DFT results

Task: estimate the vdW-DF-cx result for In substituting for Sn (site 1 of 2) in AuSn2 (space group Pbca) (1 in 16) (remark: doubtful: it includes the strain energy of another functional's geometry).
Answer: substitutional energy 0.1 eV

Task: estimate the PBE0@PBE result for the (010) surface plane of monoclinic GeSiN₂O (space group Cc, No. 9) (film thickness 11.3 Å).
Answer: CBM depth below vacuum 3.2 eV

Q: What does PBE+D3(BJ) give for In incorporated on the Pt sublattice (next to 6 Se) in trigonal Pt₃S₂Se₄ (space group P3̄m1, No. 164) (1 in every 12 substituted)?
A: The D(E) averaged from about 0.4 eV below to about 0.4 eV above E_F is 0.199 states/eV per atom.

Task: estimate the optB88-vdW result for monoclinic ZrHf₂S₄Se₂ (space group Cm, No. 8).
Answer: highest phonon frequency at q = 0 for the cell used in the calculation 314.1 cm-1

Q: What does PBE give for the neutral H interstitial in tetragonal cobalt (space group I4/mmm, No. 139) (in-plane strain: +2.4% biaxial, plane: (001), cell size: 27 atoms, μ_i = μ_i(pure element))?
A: The formation enthalpy is 0.2 eV.

Task: estimate the PBE result for the (0001) surface plane of hcp copper (film thickness 4.1 Å).
Answer: WF 4.7 eV
Experiment gives Cu (Fm-3m) a work function of 4.7 eV (approximate value, photoelectric).

Task: estimate the PBE result for cubic AlCoMnSi (space group F4̄3m, No. 216).
Answer: compression modulus 212 GPa

Q: What does PBEsol give for the (112̄0) surface plane of rhombohedral Al₄CuRu (space group R3̄m, No. 166) (film thickness 4.1 Å) (remark: doubtful: it includes the strain energy of another functional's geometry)?
A: The surface energy is 1.5 J/m2.

Task: estimate the PBE result for the (101̄0) surface plane of hexagonal molybdenum monocarbide (space group P6₃/mmc, No. 194) (film thickness 5.0 Å).
Answer: WF 4.5 eV
Experiment gives MoC (phase not stated) a work function of 3.8 eV.

Q: What does SevenNet-0 (machine-learned potential) give for a neutral Si vacancy defect (site 1 of 2) in tetragonal GeSi₅N₈ (space group I4̄, No. 82) (pure-element reservoirs, 28-atom supercell)?
A: The formation enthalpy is 10.3 eV.

Q: What does r2SCAN+D4 give for Al substituting for Ga in Ag3Ga (space group Pm-3m) (1 in 8) (remark: doubtful)?
A: The D(E) averaged from about 0.4 eV below to about 0.4 eV above E_F is 0.334 states/eV per atom.

Q: What does rev-vdW-DF2 give for WMoSeTe2S (space group P3m1)?
A: The V/N is 22 Å³/atom.

Task: estimate the PBE result for N incorporated on the C sublattice (site 3 of 3) in rhombohedral Ti₄WC₅ (space group R3̄m, No. 166) (N doping level: 20%).
Answer: lattice parameter a 3.058 Å, c-axis length 37.65 Å, average of the 6 shortest interatomic distances from the doping site 2.194 Å and per-atom volume change ΔV/V_0 -0.615 %

Q: What does r2SCAN give for the neutral N self-interstitial in hexagonal NbZrN₂ (space group P6̄m2, No. 187) (36 atoms/cell)?
A: The D(E) averaged from about 0.4 eV below to about 0.4 eV above E_F is 0.337 states/eV per atom.

Q: What does PBEsol give for W2TiMoSi8 (space group P-1) (remark: doubtful: it includes the strain energy of another functional's geometry)?
A: The ΔE_mix vs. C2/m WMoSi₄ and C2/m WTiSi₄ is -1.661 meV per atom.

Task: estimate the PBE+D3(BJ) result for a neutral Ga vacancy defect (site 1 of 6) in monoclinic Ga₆P₂AsSb₃ (space group Pm, No. 6) (pure-element reservoirs, 24-atom supercell) (remark: doubtful: it includes the strain energy of another functional's geometry).
Answer: formation enthalpy 1.5 eV

Q: What does PBE give for Mg substituting for Zn in Cd2ZnTe3 (space group P3m1) (1 in 4)?
A: The substitutional energy is -0.9 eV.

Q: What does PBEsol give for the (100) surface plane of orthorhombic RuWNb₂N₃ (space group Imm2, No. 44) (film thickness 6.3 Å)?
A: The ⟨d_NN⟩ is 2.064 Å, the vertical distance between the film's topmost and bottommost nuclei is 4.671 Å and the smallest interatomic separation is 1.999 Å.

Task: estimate the r2SCAN result for the (100) surface of AgAl5 (space group C2/m) (7.1 Å film).
Answer: WF 4.1 eV

Q: What does optB88-vdW give for a sheet of NbSe2 (space group P63/mmc) (4 layers)?
A: The D(E) averaged from about 0.2 eV below to about 0.2 eV above E_F is 0.932 states/eV per atom.

Q: What does PBE give for the neutral Si self-interstitial in monoclinic Pt₃CoSi₄ (space group Pm, No. 6) (32 atoms/cell)?
A: The D(E) averaged from about 0.4 eV below to about 0.4 eV above E_F is 0.286 states/eV per atom.

Q: What does PBEsol give for the (010) surface plane of monoclinic zinc tungstate (film thickness 5.8 Å)?
A: The ionization potential (IP) is 7.4 eV.

Task: estimate the revPBE result for the (100) surface plane of tetragonal hafnia (space group P4₂/nmc, No. 137) (film thickness 5.3 Å).
Answer: ionization potential (IP) 4.5 eV

Task: estimate the LDA result for a neutral Ga antisite on the Al site in rhombohedral AlGaAsSb (space group R3m, No. 160) (pure-element reservoirs, 28-atom supercell) (remark: doubtful: it includes the strain energy of another functional's geometry).
Answer: formation enthalpy 0.3 eV

Q: What does PBE give for the (11-20) surface of CuFe (space group R-3m) (8.7 Å film)?
A: The D(E) averaged from about 0.2 eV below to about 0.2 eV above E_F is 0.767 states/eV per atom, the spin polarisation in the vicinity of the Fermi level is -57.73 % and the maximum local spin moment is 3.011 μB.

Task: estimate the MACE-MPA-0 (machine-learned potential) result for a neutral Hf vacancy defect in a sheet of hafnium diselenide (36-atom supercell at +1% equibiaxial in-plane strain, hafnium-rich environment).
Answer: formation enthalpy 6.1 eV

Q: What does PBEsol give for the (112̄0) surface plane of hexagonal VMnC₂ (space group P6̄m2, No. 187) (film thickness 5.4 Å) (remark: doubtful)?
A: The WF is 4.3 eV.

Task: estimate the r2SCAN result for Zn substituting for In in In2SbAs (space group P-4m2) (25% Zn).
Answer: calculated gap between the highest occupied and lowest unoccupied levels 0.000 eV

Task: estimate the SevenNet-0 (machine-learned potential) result for the (010) surface of HgZn3S4 (space group Cm) (3.9 Å film).
Answer: surface energy 0.2 J/m2

Task: estimate the LDA result for the (101) surface plane of tetragonal Ni₂Pd (space group I4/mmm, No. 139) (film thickness 7.7 Å).
Answer: WF 4.8 eV

Q: What does HSE06@PBE give for HfZr3O8 (space group Pmm2)?
A: The calculated largest gap near E_F is 6.168 eV and the calculated gap between the highest occupied and lowest unoccupied levels is 6.168 eV.

Task: estimate the LDA result for trigonal TiZrS₂Se₂ (space group P3̄m1, No. 164).
Answer: elastic tensor component C33 70.22 GPa and elastic tensor component C44 23.08 GPa